When the (100) facet of Ca2Cu3O5 (space group Cmmm, orthorhombic) (film thickness 7.7 Å) is calculated with WC, the surface energy is 1.22 J/m².

When the (100) facet of Hf2ZrN (space group Cmmm, orthorhombic) (film thickness 7.2 Å) is calculated with r2SCAN, the surface energy is 1.91 J/m².

We ran HSE06 on the (110) facet of TiAu2Cu (space group P4/mmm, tetragonal) (film thickness 4.2 Å) (remark: doubtful: it includes the strain energy of another functional's geometry) and found that its surface energy is 1.31 J/m².

When the (010) facet of orthorhombic-I ZrO2 (film thickness 10.0 Å) is calculated with rigid-ion Morse (force field), the surface energy is 2.86 J/m². Measurements on ZrO2 (amorphous) find a mean surface energy of 0.7 J/m² (surface enthalpy, derived from calorimetric data).

We ran r2SCAN on the (10-10) surface of Ti6Ga2As (space group P-62m) (12.1 Å film) and found that its surface energy is 2.29 J/m².

When the (101) facet of BaCaSb (space group P4/nmm, tetragonal) (film thickness 12.9 Å) is calculated with PET-OMat-S (machine-learned potential), the surface energy is 0.46 J/m².

When the (0001) surface of TaNb2Co9 (space group R-3m) (18.5 Å film) is calculated with HSE06 (remark: doubtful: it includes the strain energy of another functional's geometry), the surface energy is -0.65 J/m².

When the (110) facet of Sr2Zn3 (space group Cmce, orthorhombic) (film thickness 7.4 Å) is calculated with r2SCAN, the surface energy is 0.63 J/m².

We ran HSE06 on the (010) facet of CsLiCd3O4 (space group Cm, monoclinic) (film thickness 3.7 Å) (remark: doubtful: it includes the strain energy of another functional's geometry) and found that its surface energy is 0.39 J/m².

We ran AM05 on the (11-20) surface of PtCuAl3 (space group P3m1) (4.2 Å film) (remark: doubtful: it includes the strain energy of another functional's geometry) and found that its surface energy is 1.55 J/m².

We ran PBEsol on the (311) facet of Cu3Ge (space group Pm-3m, cubic) (film thickness 11.0 Å) and found that its surface energy is 1.41 J/m².

We ran HSE06 on the (100) surface of Ti2NbC (space group C2/m) (9.9 Å film) (remark: doubtful: it includes the strain energy of another functional's geometry) and found that its surface energy is 2.34 J/m².